Simulation summary

Ag2BiBrClF3 (P-1) | HSE | net magnetization 0.0 μB per atom